Relaxed structures from a DFT study of N on C's site next to interstitial H in SiC (F-43m); 3C polytype

They can include metastable forms, forms that only their symmetry keeps from distorting, and reference structures, such as a clean host or a free molecule. Many lattices were held, and may come from another functional. Learned potentials proposed many of the starting structures, and made any amorphous part.

A supercell with the defect (44 C, 1 H, 1 N and 45 Si atoms), relaxed in r2SCAN:
91
Lattice="6.535 6.535 -4.3567 -6.535 4.3567 -6.535 -6.535 4.3567 6.535" pbc="T T T"
C -1.091 9.754 -9.791
Si -2.157 10.904 -8.725
C -1.087 7.621 -7.618
C -3.268 9.806 -7.624
C 1.087 9.822 -7.643
Si -4.322 6.544 -6.543
Si -2.177 8.719 -6.539
Si 2.185 8.719 -6.538
Si -4.353 10.897 -6.534
C 1.09 7.625 -5.454
H -7.483 5.445 -5.445
N -5.338 5.447 -5.445
C -1.084 5.446 -5.446
C -3.267 7.618 -5.444
C -5.442 9.808 -5.446
C -1.09 9.796 -5.442
C -3.275 11.988 -5.438
C -5.463 14.199 -5.407
Si 0.004 4.358 -4.356
Si -6.61 6.478 -4.413
Si -2.167 6.536 -4.357
Si 2.18 6.536 -4.355
Si -4.368 8.704 -4.359
Si 0.004 8.712 -4.357
Si -6.535 10.892 -4.357
Si -2.184 10.89 -4.357
Si -4.37 13.078 -4.355
Si -4.322 4.349 -4.348
C -1.087 3.272 -3.273
C -3.267 5.448 -3.275
C 1.09 5.444 -3.261
C -5.462 7.585 -3.307
C -1.085 7.624 -3.269
C 3.251 7.625 -3.265
C -7.625 9.805 -3.262
C -3.27 9.794 -3.271
C 1.09 9.804 -3.269
C -5.444 11.976 -3.267
C -7.626 5.436 -3.217
Si -6.536 4.359 -2.162
Si -2.176 4.351 -2.174
Si 2.184 4.357 -2.17
Si -8.715 6.537 -2.164
Si -4.367 6.533 -2.187
Si 0.004 6.541 -2.174
Si -6.534 8.695 -2.196
Si -2.178 8.709 -2.181
Si 2.177 8.715 -2.175
Si -8.71 10.894 -2.177
Si -4.357 10.885 -2.184
Si -6.535 13.055 -2.18
C -1.09 1.1 -1.139
C 1.087 3.248 -1.07
C -3.265 3.265 -1.088
C -5.441 5.444 -1.084
C -1.087 5.449 -1.098
C -7.621 7.627 -1.086
C -3.271 7.62 -1.097
C 1.088 7.636 -1.077
C -9.803 9.8 -1.082
C -5.445 9.791 -1.1
C -1.09 9.799 -1.094
C -3.273 11.98 -1.097
Si -2.156 2.166 0.013
Si -4.35 4.354 0
Si 0 4.373 0.002
Si -6.532 6.535 0.001
Si -2.179 6.535 -0.005
Si -8.702 8.715 0
Si -4.355 8.711 -0.003
Si -0.002 8.73 0.017
Si -6.53 10.886 -0.005
Si -2.178 10.89 -0.014
Si -0.075 0.057 0.057
C -1.091 3.317 1.079
C -7.627 5.446 1.087
C -3.268 5.45 1.088
C -9.804 7.632 1.086
C -5.445 7.625 1.089
C -1.09 7.621 1.085
C -3.264 9.801 1.088
Si -6.535 4.355 2.176
Si -2.179 4.37 2.181
Si -8.712 6.533 2.179
Si -4.357 6.534 2.176
Si -2.179 8.7 2.177
C -3.267 3.271 3.273
C -5.442 5.445 3.262
C -3.272 7.619 3.271
Si -6.534 6.532 4.34
Si -4.366 4.356 4.364

A supercell with the defect (44 C, 1 H, 1 N and 45 Si atoms), relaxed in HSE06:
91
Lattice="6.535 6.535 -4.3567 -6.535 4.3567 -6.535 -6.535 4.3567 6.535" pbc="T T T"
C -1.091 9.755 -9.791
Si -2.158 10.903 -8.724
C -1.087 7.621 -7.617
C -3.268 9.806 -7.623
C 1.086 9.822 -7.643
Si -4.324 6.543 -6.541
Si -2.177 8.718 -6.539
Si 2.185 8.719 -6.538
Si -4.353 10.897 -6.534
C 1.09 7.625 -5.455
H -7.486 5.445 -5.445
N -5.34 5.447 -5.445
C -1.084 5.446 -5.446
C -3.268 7.617 -5.443
C -5.442 9.808 -5.446
C -1.09 9.796 -5.441
C -3.275 11.988 -5.438
C -5.463 14.2 -5.406
Si 0.004 4.359 -4.356
Si -6.608 6.477 -4.415
Si -2.167 6.536 -4.356
Si 2.181 6.536 -4.355
Si -4.368 8.705 -4.359
Si 0.004 8.712 -4.357
Si -6.535 10.892 -4.357
Si -2.183 10.891 -4.357
Si -4.37 13.078 -4.355
Si -4.324 4.351 -4.35
C -1.087 3.273 -3.273
C -3.267 5.449 -3.275
C 1.09 5.444 -3.261
C -5.462 7.584 -3.308
C -1.085 7.624 -3.268
C 3.252 7.625 -3.265
C -7.625 9.805 -3.262
C -3.27 9.794 -3.271
C 1.09 9.804 -3.269
C -5.444 11.976 -3.267
C -7.626 5.436 -3.218
Si -6.536 4.358 -2.161
Si -2.176 4.351 -2.175
Si 2.184 4.356 -2.17
Si -8.714 6.537 -2.165
Si -4.367 6.533 -2.187
Si 0.004 6.542 -2.174
Si -6.534 8.695 -2.197
Si -2.178 8.71 -2.181
Si 2.177 8.715 -2.175
Si -8.71 10.894 -2.177
Si -4.357 10.885 -2.184
Si -6.535 13.055 -2.18
C -1.089 1.1 -1.138
C 1.087 3.248 -1.07
C -3.265 3.265 -1.089
C -5.441 5.444 -1.084
C -1.088 5.45 -1.098
C -7.621 7.627 -1.086
C -3.271 7.62 -1.097
C 1.088 7.636 -1.077
C -9.804 9.8 -1.081
C -5.445 9.791 -1.1
C -1.09 9.799 -1.094
C -3.273 11.98 -1.096
Si -2.156 2.166 0.012
Si -4.35 4.354 0
Si 0 4.373 0.001
Si -6.532 6.535 0.001
Si -2.179 6.535 -0.005
Si -8.701 8.714 -0.001
Si -4.355 8.711 -0.003
Si -0.001 8.731 0.018
Si -6.53 10.886 -0.006
Si -2.177 10.89 -0.013
Si -0.073 0.058 0.058
C -1.09 3.316 1.079
C -7.627 5.447 1.087
C -3.268 5.45 1.088
C -9.804 7.632 1.086
C -5.445 7.626 1.09
C -1.091 7.621 1.085
C -3.264 9.802 1.088
Si -6.535 4.355 2.176
Si -2.179 4.37 2.181
Si -8.712 6.533 2.179
Si -4.356 6.534 2.176
Si -2.178 8.701 2.177
C -3.267 3.271 3.273
C -5.442 5.445 3.262
C -3.272 7.619 3.271
Si -6.534 6.533 4.34
Si -4.366 4.356 4.364

A supercell with the defect (44 C, 1 H, 1 N and 45 Si atoms), relaxed in PBEsol:
91
Lattice="6.535 6.535 -4.3567 -6.535 4.3567 -6.535 -6.535 4.3567 6.535" pbc="T T T"
C -1.09 9.755 -9.792
Si -2.158 10.904 -8.725
C -1.087 7.621 -7.617
C -3.267 9.807 -7.624
C 1.086 9.821 -7.643
Si -4.324 6.544 -6.543
Si -2.177 8.719 -6.54
Si 2.185 8.719 -6.538
Si -4.353 10.897 -6.534
C 1.09 7.625 -5.455
H -7.508 5.445 -5.445
N -5.347 5.447 -5.445
C -1.084 5.446 -5.446
C -3.268 7.618 -5.443
C -5.442 9.808 -5.446
C -1.09 9.796 -5.441
C -3.274 11.988 -5.439
C -5.461 14.199 -5.407
Si 0.004 4.359 -4.356
Si -6.603 6.484 -4.408
Si -2.167 6.536 -4.357
Si 2.18 6.536 -4.356
Si -4.366 8.706 -4.358
Si 0.004 8.712 -4.357
Si -6.535 10.892 -4.357
Si -2.183 10.891 -4.357
Si -4.369 13.077 -4.356
Si -4.324 4.349 -4.348
C -1.088 3.273 -3.273
C -3.267 5.449 -3.275
C 1.09 5.444 -3.261
C -5.46 7.585 -3.307
C -1.084 7.624 -3.268
C 3.249 7.625 -3.265
C -7.625 9.805 -3.261
C -3.269 9.794 -3.271
C 1.089 9.805 -3.269
C -5.443 11.976 -3.267
C -7.624 5.437 -3.218
Si -6.535 4.358 -2.161
Si -2.177 4.351 -2.174
Si 2.184 4.357 -2.17
Si -8.714 6.538 -2.165
Si -4.366 6.533 -2.186
Si 0.004 6.542 -2.174
Si -6.533 8.696 -2.196
Si -2.177 8.709 -2.18
Si 2.177 8.715 -2.175
Si -8.71 10.894 -2.177
Si -4.356 10.885 -2.184
Si -6.535 13.054 -2.179
C -1.088 1.099 -1.139
C 1.086 3.249 -1.071
C -3.264 3.264 -1.087
C -5.44 5.444 -1.084
C -1.088 5.449 -1.098
C -7.62 7.627 -1.087
C -3.271 7.62 -1.096
C 1.087 7.636 -1.077
C -9.804 9.799 -1.082
C -5.445 9.791 -1.1
C -1.09 9.799 -1.094
C -3.273 11.98 -1.096
Si -2.155 2.165 0.014
Si -4.35 4.354 0.001
Si 0 4.373 0.001
Si -6.532 6.534 0
Si -2.178 6.534 -0.005
Si -8.701 8.715 -0.001
Si -4.355 8.711 -0.003
Si -0.001 8.73 0.018
Si -6.53 10.886 -0.006
Si -2.177 10.889 -0.013
Si -0.069 0.051 0.051
C -1.089 3.316 1.08
C -7.627 5.447 1.087
C -3.267 5.45 1.088
C -9.804 7.631 1.085
C -5.445 7.626 1.09
C -1.09 7.621 1.085
C -3.265 9.802 1.088
Si -6.535 4.356 2.176
Si -2.179 4.37 2.182
Si -8.712 6.533 2.18
Si -4.356 6.534 2.176
Si -2.179 8.7 2.177
C -3.267 3.27 3.273
C -5.442 5.445 3.261
C -3.272 7.619 3.271
Si -6.534 6.533 4.339
Si -4.365 4.356 4.362

A supercell with the defect (44 C, 1 H, 1 N and 45 Si atoms), relaxed in RPBE:
91
Lattice="6.535 6.535 -4.3567 -6.535 4.3567 -6.535 -6.535 4.3567 6.535" pbc="T T T"
C -1.091 9.753 -9.792
Si -2.158 10.904 -8.725
C -1.087 7.621 -7.617
C -3.267 9.807 -7.624
C 1.086 9.821 -7.642
Si -4.322 6.545 -6.544
Si -2.177 8.719 -6.54
Si 2.185 8.719 -6.538
Si -4.353 10.897 -6.534
C 1.09 7.625 -5.455
H -7.5 5.445 -5.445
N -5.343 5.447 -5.445
C -1.084 5.446 -5.446
C -3.267 7.618 -5.443
C -5.442 9.808 -5.446
C -1.09 9.796 -5.441
C -3.275 11.988 -5.438
C -5.463 14.2 -5.407
Si 0.004 4.359 -4.356
Si -6.607 6.483 -4.409
Si -2.167 6.536 -4.357
Si 2.18 6.536 -4.356
Si -4.367 8.706 -4.358
Si 0.004 8.712 -4.357
Si -6.535 10.892 -4.357
Si -2.183 10.891 -4.357
Si -4.37 13.078 -4.356
Si -4.322 4.348 -4.347
C -1.088 3.273 -3.273
C -3.267 5.449 -3.274
C 1.09 5.444 -3.261
C -5.462 7.584 -3.308
C -1.084 7.624 -3.268
C 3.249 7.625 -3.265
C -7.624 9.805 -3.262
C -3.27 9.794 -3.271
C 1.09 9.804 -3.269
C -5.443 11.976 -3.267
C -7.625 5.436 -3.217
Si -6.535 4.358 -2.16
Si -2.176 4.351 -2.174
Si 2.184 4.357 -2.17
Si -8.715 6.538 -2.164
Si -4.367 6.534 -2.186
Si 0.005 6.542 -2.174
Si -6.533 8.695 -2.197
Si -2.177 8.709 -2.181
Si 2.177 8.715 -2.175
Si -8.71 10.894 -2.177
Si -4.356 10.885 -2.184
Si -6.535 13.054 -2.179
C -1.089 1.099 -1.14
C 1.086 3.249 -1.071
C -3.264 3.264 -1.087
C -5.44 5.444 -1.084
C -1.087 5.45 -1.098
C -7.62 7.627 -1.087
C -3.271 7.62 -1.097
C 1.087 7.636 -1.077
C -9.803 9.799 -1.082
C -5.445 9.791 -1.1
C -1.09 9.799 -1.094
C -3.273 11.98 -1.096
Si -2.155 2.165 0.013
Si -4.35 4.354 0
Si 0 4.374 0.001
Si -6.532 6.534 0
Si -2.178 6.535 -0.005
Si -8.701 8.715 -0.001
Si -4.355 8.711 -0.003
Si -0.001 8.73 0.018
Si -6.53 10.886 -0.006
Si -2.178 10.889 -0.014
Si -0.072 0.053 0.052
C -1.09 3.318 1.08
C -7.627 5.447 1.087
C -3.268 5.45 1.088
C -9.804 7.631 1.085
C -5.445 7.626 1.09
C -1.09 7.621 1.085
C -3.264 9.802 1.088
Si -6.535 4.356 2.176
Si -2.179 4.371 2.182
Si -8.712 6.533 2.18
Si -4.356 6.534 2.176
Si -2.179 8.7 2.177
C -3.267 3.27 3.273
C -5.442 5.445 3.261
C -3.272 7.619 3.271
Si -6.534 6.533 4.339
Si -4.366 4.356 4.363
